bare Ru(0001), C atom (bonded to 2 H, C and Ru; one of 2 alike) of intact adsorbed tricarbonyl(2,3-dimethylbutadiene)ruthenium, coverage 0.99 per nm²
functional: r2SCAN ΔSCF on r2SCAN+rVV10 geometries
remark: not checked against measurements; at best metastable, as a reacted form is lower
initial-state part of the C 1s shift (relative to C bonded to 2 H, C and Ru in gaseous Ru(dmbd)(CO)3, after adding the adsorbate-free surface's work function): 0.87 eV

pristine Mo(110), C atom (in C6H16NSi; bonded to 3 H and C; one of 4 alike) of reacted SiH3(NiPr2) (split into C6H16NSi (on Mo) and H (on Mo)), adsorbed at an areal density of 0.89/nm²
functional: r2SCAN ΔSCF on r2SCAN+rVV10 geometries
remark: not checked against measurements; other products may be lower
initial-state term of ΔE_B(C 1s) relative to C bonded to 3 H and C in gaseous SiH3(NiPr2) (adsorbate-free work function φ added to the surface E_B): 0.62 eV

pristine p(2×2)-reconstructed Ge(100) with buckled dimers, C atom (bonded to 2 H, O and C) of intact adsorbed EtOH, adsorbed at an areal density of 0.78/nm²
functional: r2SCAN ΔSCF on r2SCAN+rVV10 geometries
remark: not checked against measurements
initial-state part of the C 1s shift (relative to C bonded to 2 H, O and C in gaseous EtOH): 1.58 eV

2×1-reconstructed Si(100) slab with both atoms of every dimer singly Cl-terminated, C atom (in C2HF3O2; bonded to 3 F and C) of reacted CF3COOH (inserted into a surface Si-Si bond), adsorbed at an areal density of 0.85/nm²
functional: r2SCAN ΔSCF on r2SCAN+rVV10 geometries
remark: not checked against measurements; other products may be lower
initial-state contribution to the C 1s core-level shift relative to C bonded to 3 F and C in gas-phase CF3COOH: 0.15 eV

clean Si-Co-Si trilayer-terminated CoSi2(111), C atom (bonded to H, 2 C and Hf; one of 5 alike) of intact adsorbed HfCp(NMe2)3, adsorbed at an areal density of 0.91/nm²
functional: r2SCAN ΔSCF on r2SCAN+rVV10 geometries
remark: not checked against measurements
initial-state part of the C 1s shift (relative to C bonded to H, 2 C and Hf in gaseous HfCp(NMe2)3, after adding the adsorbate-free surface's work function): 2.15 eV

bare TiN (100) substrate, C atom (bonded to 2 H and 2 C; one of 2 alike) of intact adsorbed trimethyl(pyrrolidino)silane, adsorbed at an areal density of 0.86/nm²
functional: r2SCAN ΔSCF on r2SCAN+rVV10 geometries
remark: not checked against measurements
initial-state part of the C 1s shift (relative to C bonded to 2 H and 2 C in gaseous SiMe3(NC4H8), after adding the adsorbate-free surface's work function): 0.74 eV

clean (0001)-oriented α-Al2O3 surface, C atom (bonded to 4 F) of intact adsorbed CF4, adsorbed at an areal density of 0.73/nm²
functional: r2SCAN ΔSCF on r2SCAN+rVV10 geometries
remark: not checked against measurements
C 1s CLS in the initial-state approximation, relative to C bonded to 4 F in an isolated CF4 molecule: 1.08 eV

SiO2/4H-SiC structure with polar interfaces, C atom (bonded to 1 C at 1.47 Å and 3 Si at 1.83 to 1.92 Å; bonded to the added C; 3.4 Å into the 4H-SiC from the interface at the C face (000-1) of 4H-SiC) at interstitial C (charge -1; spin moment 1 μB; 2.2 Å into the 4H-SiC from the interface at the C face (000-1) of 4H-SiC) in a stack
functional: PBEsol ΔSCF on HSE06 geometries
remark: atoms' shifts narrowly missed their lab check; one small model of the interface
ΔE_init(C 1s) relative to the mean binding energy inside defect-free 4H-SiC: -0.27 eV
screening contribution to the C 1s binding-energy shift, referenced to the average peak position inside the 4H-SiC without the defect: -0.04 eV

bare RuAl(110), C atom (in C2H5Ga; bonded to 3 H and C) of reacted GaEt3 (split into C2H5Ga (on Al and Ru) and 2 × C2H5 (on Ru)), coverage 1.00 per nm²
functional: r2SCAN ΔSCF on r2SCAN+rVV10 geometries
remark: not checked against measurements; other products may be lower
initial-state part of the C 1s shift (relative to C bonded to 3 H and C in gaseous GaEt3, after adding the adsorbate-free surface's work function): 1.11 eV

α-cristobalite SiO2(101) with 4.9 single silanols per nm², C atom (bonded to H, 2 C and La; one of 12 alike) of intact adsorbed La(iPrCp)3, coverage 0.61 per nm²
functional: r2SCAN ΔSCF on r2SCAN+rVV10 geometries
remark: not checked against measurements
initial-state part of the C 1s shift (relative to C bonded to H, 2 C and La in gaseous La(iPrCp)3, 1.41, 1.42 and 2.85 Å from its heavy neighbours): 0.11 eV

monoclinic ZrO2 (P21/c), C on O's site next to Si on Zr's site, charge -2, on the O site with 4 Zr at 2.15 to 2.27 Å, atom: C with 1 Si at 1.81 Å and 3 Zr at 2.24 to 2.25 Å, part of the defect
functional: r2SCAN ΔSCF
remark: such values missed their lab check
initial-state component of the C 1s XPS chemical shift, referenced to the carbon interstitial in the +4 charge state: -9.99 eV

bare amorphous InGaZnO4 substrate, C atom (bonded to O and Co, and to O of the surface) of intact adsorbed CoCp(CO)2, adsorbed at an areal density of 0.86/nm²
functional: r2SCAN ΔSCF on r2SCAN+rVV10 geometries
remark: not checked against measurements; one small patch, and a learned potential made the glass; a bond of the surface opens
initial-state part of the C 1s shift (relative to C bonded to O and Co in gaseous CoCp(CO)2): 1.91 eV

pristine Cu(111), C atom (bonded to 3 H and Si; one of 3 alike) of intact adsorbed SiMe3Cl, adsorbed at an areal density of 1.14/nm²
functional: r2SCAN ΔSCF on r2SCAN+rVV10 geometries
remark: not checked against measurements
initial-state part of the C 1s shift (relative to C bonded to 3 H and Si in gaseous SiMe3Cl, after adding the adsorbate-free surface's work function): 0.90 eV

bare NiAl (110) substrate, C atom (bonded to 3 H and C; one of 3 alike) of intact adsorbed AlEt3, adsorbed at an areal density of 1.08/nm²
functional: r2SCAN ΔSCF on r2SCAN+rVV10 geometries
remark: not checked against measurements
initial-state part of the C 1s shift (relative to C bonded to 3 H and C in gaseous AlEt3, after adding the adsorbate-free surface's work function): 0.46 eV

beta-Ga2O3 (C2/m), C on O's site next to interstitial H, charge -1, on the O site with 3 Ga at 1.84 to 1.94 Å, atom: C with 1 H at 1.08 Å and 3 Ga at 1.88 to 1.95 Å, part of the defect
functional: r2SCAN ΔSCF
remark: such values missed their lab check
initial-state component of the C 1s XPS chemical shift, referenced to the carbon interstitial in the +4 charge state: -9.94 eV

O-covered Ir(111) (0.25 ML, fcc sites, 2×2), C atom (bonded to 3 H and C) of intact adsorbed acetic acid, adsorbed at an areal density of 0.98/nm²
functional: r2SCAN ΔSCF on r2SCAN+rVV10 geometries
remark: not checked against measurements; at best metastable, as a reacted form is lower
initial-state term of ΔE_B(C 1s) relative to C bonded to 3 H and C in gaseous AcOH (adsorbate-free work function φ added to the surface E_B): 1.18 eV

clean cubic TaN(100) in a distorted geometry, C atom (in C6H15NSi; bonded to 3 H and C; one of 4 alike) of reacted SiH3(NiPr2) (split into C6H16NSi (on N and Ta) and H (on Ta)), adsorbed at an areal density of 0.65/nm²
functional: r2SCAN ΔSCF on r2SCAN+rVV10 geometries
remark: not checked against measurements; the thin slab distorts; the surface is metastable, as it has a lower form; the slab is probably too thin, so it may be 0.4 eV off; other products may be lower
initial-state term of ΔE_B(C 1s) relative to C bonded to 3 H and C in gaseous SiH3(NiPr2) (adsorbate-free work function φ added to the surface E_B): 0.28 eV

4H-SiC (P63mc), H–vacancy complex (H_{i}–Va_{Si}), 4H polytype, charge -3, on the Si site with 4 C at 1.88 to 1.89 Å, atom: C with 1 H at 1.10 Å and 3 Si at 1.85 to 1.87 Å, 1.1 Å from the defect
functional: r2SCAN ΔSCF
remark: such values missed their lab check
initial-state contribution to the C 1s core-level shift relative to the same site in the perfect crystal: -1.56 eV
final-state term of the C 1s CLS (referenced to the equivalent site in the defect-free bulk): 0.23 eV

pristine Co(0001), C atom (in CH3Ga; bonded to 3 H and Ga) of reacted GaMe3 (split into CH3Ga (on Co) and 2 × CH3 (on Co)), adsorbed at an areal density of 1.19/nm²
functional: r2SCAN ΔSCF on r2SCAN+rVV10 geometries
remark: not checked against measurements; other products may be lower
initial-state part of the C 1s shift (relative to C bonded to 3 H and Ga in gaseous GaMe3, after adding the adsorbate-free surface's work function): 1.54 eV

diamond (C), H–C complex (H_{i}–C_{i}), charge +1, atom: C with 1 H at 1.01 Å and 3 C at 1.30 to 1.45 Å, part of the defect
functional: r2SCAN ΔSCF
remark: such values missed their lab check
initial-state contribution to the C 1s core-level shift relative to the perfect crystal: -0.99 eV
final-state contribution to the C 1s core-level shift relative to the perfect crystal: 0.21 eV

pristine Rh(111), C atom (in C4H13NSi2; bonded to 3 H and Si; one of 4 alike) of reacted SiMe3(NHSiMe3) (split into C4H13NSi2 (on Rh) and 2 × CH3 (on Rh)), adsorbed at an areal density of 1.01/nm²
functional: r2SCAN ΔSCF on r2SCAN+rVV10 geometries
remark: not checked against measurements; other products may be lower
initial-state part of the C 1s shift (relative to C bonded to 3 H and Si in gaseous SiMe3(NHSiMe3), after adding the adsorbate-free surface's work function): 1.62 eV

(-111)-oriented monoclinic HfO2 after surface hydroxylation (2.3 × 10¹⁴ terminal and 2.3 × 10¹⁴ bridging OH groups/cm²), C atom (bonded to O, and to Hf of the surface) of intact adsorbed CO, adsorbed at an areal density of 0.76/nm²
functional: r2SCAN ΔSCF on r2SCAN+rVV10 geometries
remark: not checked against measurements
C 1s BE shift, initial-state part (reference: C bonded to O in gas-phase CO): 0.79 eV